Calculated properties

Crystal	System	Functional	Remark	Result
a-InGaZnO4 (6.9 OH/nm²)	Hf atom (in C6H16HfN2; bonded to 2 N, and to 3 O of the surface) of the adsorbed product of the step O-H* + O-Hf(NEtMe)3* → (O)2Hf(NEtMe)2* + HNEtMe (earlier: Hf(NEtMe)4 binds at O-H and loses NEtMe as HNEtMe), adsorption density 0.86 nm⁻²	PBEsol ΔSCF on r²SCAN+rVV10 geometries	not checked against measurements; one small patch, and a learned potential made the glass; the surface is metastable, as it has a lower form; the product may have lower forms; less sure for a transition metal in a compound	shift in Hf 4f7/2 binding energy from that of Hf with 4 N nearest neighbours in Hf(NEtMe)4 vapour 0.45 eV
amorphous SiO2 with surface densities of 2.1 OSi(CH3)3 and 2.1 OH per nm²	Hf atom (bonded to 4 Cl, and to 2 O of the surface) of intact adsorbed HfCl4, adsorption density 0.69 nm⁻²	r²SCAN ΔSCF on r²SCAN+rVV10 geometries	not checked against measurements; one small patch, and a learned potential made the glass; the surface is metastable, as it has a lower form; less sure for a transition metal in a compound	Hf 4f7/2 XPS peak shift in binding energy, referenced to Hf with 4 bonded Cl neighbours in HfCl4 vapour -2.10 eV; initial-state contribution to the hafnium 4f7/2 chemical shift from hafnium with 4 bonded chlorine neighbours in HfCl4 vapour -1.24 eV; screening term in ΔEB(Hf 4f7/2) relative to Hf bound to 4 Cl in HfCl4(g) -0.86 eV
F-terminated monoclinic HfO2(001) (7.6 bridging F/nm²)	surface Hf atom (bonded to 4 O and 2 F, and to F of the adsorbate; 1.1 Å below the adsorbate-free surface's top heavy atom) beside intact adsorbed CHF3, adsorption density 0.95 nm⁻²	PBEsol ΔSCF on r²SCAN+rVV10 geometries	its lab check passed, but had no case like this; one of several forms of this termination; the surface is metastable, as it has a lower form; less sure for a transition metal in a compound	ΔBE(Hf 4f7/2) vs. the substrate peak 0.24 eV
a-Ta2O5 (4.7 OH/nm²)	Hf atom (bonded to 4 Cl, and to 2 O of the surface) of intact adsorbed HfCl4, adsorption density 0.79 nm⁻²	r²SCAN ΔSCF on r²SCAN+rVV10 geometries	not checked against measurements; one small patch, and a learned potential made the glass; the surface is metastable, as it has a lower form; less sure for a transition metal in a compound	Hf 4f7/2 XPS peak shift in binding energy, referenced to Hf with 4 bonded Cl neighbours in HfCl4 vapour -2.47 eV; initial-state contribution to the hafnium 4f7/2 chemical shift from hafnium with 4 bonded chlorine neighbours in HfCl4 vapour -1.26 eV; screening term in ΔEB(Hf 4f7/2) relative to Hf bound to 4 Cl in HfCl4(g) -1.21 eV
GaN(10-10), with one F on each top Ga and one H on each top N	Hf atom (in C8H25HfN4; bonded to 4 N, and to 2 F of the surface) of reacted Hf(NMe2)4 (turned into C8H25HfN4 (with H from the slab, on F)), coverage 1.01 per nm²	r²SCAN ΔSCF on r²SCAN+rVV10 geometries	not checked against measurements; other products may be lower; less sure for a transition metal in a compound	Hf 4f7/2 core-level binding energy shift relative to hafnium bonded to 4 nitrogen atoms in gas-phase tetrakis(dimethylamido)hafnium 1.64 eV; initial-state contribution to the Hf 4f7/2 core-level shift relative to Hf bonded to 4 N in gaseous Hf(NMe2)4 2.44 eV; final-state term of the Hf 4f7/2 CLS (total minus initial-state part) relative to Hf bonded to 4 N in gaseous TDMAH -0.80 eV
clean monoclinic ZrO2(-111) surface	Hf atom (in C4H12HfN2; bonded to 2 N, and to 3 O of the surface) of the adsorbed product of the step Hf(NMe2)3* → Hf(NMe2)2* + NMe2* (earlier: Hf(NMe2)4 dissociates at its bond to NMe2), adsorption density 0.75 nm⁻²	PBEsol ΔSCF on r²SCAN+rVV10 geometries	not checked against measurements; the product may have lower forms; less sure for a transition metal in a compound	Hf 4f7/2 core-level binding energy shift relative to hafnium bonded to 4 nitrogen atoms in gas-phase tetrakis(dimethylamido)hafnium 1.47 eV
TiO2(001) (anatase, hydroxylated, terminal OH at 4.7 nm⁻²)	Hf atom (bonded to 4 I, and to 2 O of the surface) of intact adsorbed HfI4, adsorption density 0.78 nm⁻²	PBEsol ΔSCF on r²SCAN+rVV10 geometries	not checked against measurements; the real surface's full reconstruction is left out; less sure for a transition metal in a compound	Hf 4f7/2 XPS peak shift in binding energy, referenced to Hf with 4 bonded I neighbours in HfI4 vapour -1.00 eV